Crystal  Space group  Case  Method  m_e* [m0]
ordered MnS0.5Te0.5  Pm  -  r²SCAN+rVV10  1.28
andalusite (Al2SiO5)  -  under biaxial strain of -1.5% in the (001) plane  PBE  0.44